Simulation summary

| crystal | space group | case | method | remark | E_surf [J/m^2] | lab value |
|---|---|---|---|---|---|---|
| zinc-blende CdTe | F-43m | (110) surface, 6.9 Å film | revPBE | doubtful: it includes the strain energy of another functional's geometry | 0.1 | - |
| Al2PAs(11-20) surface | R3m | thickness t = 9.9 Å | DFT-PBEsol | - | 0.9 | - |
| ZrTiGeSi3(100) surface | C2 | thickness t = 6.5 Å | PET-MAD-S 1.6 (machine-learned potential) | - | 1.6 | - |
| Cd3Hg2Se5(100) surface | I-4m2 | thickness t = 8.7 Å | DFT (LDA) | doubtful: it includes the strain energy of another functional's geometry | 0.4 | - |
| PbZnS2(010) surface | Cm | thickness t = 7.6 Å | PW91 | doubtful: the cells may differ in a second way, such as a distortion that only some of them made, so their differences needn't come from the stated change | 0.0 | - |
| TiNbSi4(110) surface | F222 | thickness t = 6.2 Å | PET-MAD-S 1.6 (machine-learned potential) | - | 2.6 | - |
| Ti4CN(100) surface | I-4m2 | thickness t = 8.3 Å | DFT-r2SCAN | doubtful: it includes the strain energy of another functional's geometry | 1.9 | - |
| MoAs2 | C2/m | (100) surface, 15.8 Å film | MACE-MPA-0 (machine-learned potential) | - | 1.4 | - |
| BaCu2As2(101) surface | I4/mmm | thickness t = 3.9 Å | SevenNet-0 (machine-learned potential) | - | 0.5 | - |
| ScAuGa(11-20) surface | P6_3mc | thickness t = 4.4 Å | PET-OMat-S (machine-learned potential) | - | 1.2 | - |
| sodium sulphate-V(001) surface | - | thickness t = 6.2 Å | DFT-PBEsol | - | 0.3 | - |
| HfWO4 | Cmmm | (010) surface, 3.5 Å film | DFT (LDA) | doubtful: it includes the strain energy of another functional's geometry | 1.4 | - |
| B2 nickel monoaluminide(110) surface | - | thickness t = 12.1 Å | DFT-r2SCAN | - | 1.8 | - |
| iron (Fe) | Fm-3m | (111) surface plane, thickness t = 21.6 Å | DFT (LDA) | doubtful: it includes the strain energy of another functional's geometry | 3.3 | Fe (bcc, Im-3m): mean surface energy = 2.1 J/m² |
| layered LCO(11-20) surface | R-3m | thickness t = 7.0 Å | DFT-PBEsol | - | 2.4 | - |
| Ga2Al3 | Immm | (010) surface, 10.3 Å film | rSCAN | doubtful: it includes the strain energy of another functional's geometry | 0.7 | - |
| zincblende cadmium selenide(110) surface | F-43m | thickness t = 8.6 Å | PBE+D4 | - | 0.4 | - |
| Ti2ZnSi(110) surface | Pmmm | thickness t = 4.5 Å | PET-OMat-S (machine-learned potential) | - | 1.5 | - |
| gallium phosphate (GaPO4) | I-4 | (100) surface plane, thickness t = 7.4 Å | DFT-PBEsol | - | 0.9 | - |
| Mg2OsH6(111) surface | Fm-3m | thickness t = 3.8 Å | DFT-PBEsol | - | 0.5 | - |
| Sr2MgH6(10-10) surface | P-3m1 | thickness t = 9.4 Å | PET-OMAD-S (machine-learned potential) | - | 0.7 | - |
| W2MoSi6(001) surface | C222 | thickness t = 6.6 Å | r2SCAN+rVV10 | - | 2.4 | - |
| BaAl2Te4 | I422 | (100) surface, 8.5 Å film | PBE+D4 | doubtful: it includes the strain energy of another functional's geometry | 0.3 | - |
| Ga2PAs | Pmn21 | (100) surface, 3.9 Å film | revPBE+D3 | doubtful: it includes the strain energy of another functional's geometry | 0.8 | - |
| Fe3Sn(110) surface | Fm-3m | thickness t = 8.4 Å | CHGNet 0.3.0 (machine-learned potential) | - | 0.6 | - |
| L12 Ni3Fe | Pm-3m | (111) surface, 8.2 Å film | DFT-PBE | - | 2.0 | - |
| dhcp Co | P63/mmc | (0001) surface, 13.9 Å film | MACE-MPA-0 (machine-learned potential) | - | 2.2 | Co (phase not stated): mean surface energy = 2.282 J/m² (high temperature, printed temperature unit doubtful) |
| AlBN2(11-20) surface | R3m | thickness t = 7.2 Å | DFT-PBEsol | doubtful: it includes the strain energy of another functional's geometry | 1.3 | - |
| OsRuAl4(110) surface | C2/m | thickness t = 8.8 Å | DFT-PBE | doubtful: it includes the strain energy of another functional's geometry | 2.3 | - |
| lithium oxide (Li2O) | Fm-3m | (110) surface plane, thickness t = 8.2 Å | PBE+D3(BJ) | - | 1.6 | - |
| manganese diselenide (MnSe2) | Pa-3 | (001) surface plane, thickness t = 5.8 Å | DFT-PBEsol | not the ground state | 0.6 | - |
| vacancy-ordered double perovskite rubidium hexabromostannate(111) surface | Fm-3m | thickness t = 6.4 Å | DFT (LDA) | doubtful: it includes the strain energy of another functional's geometry | 0.1 | - |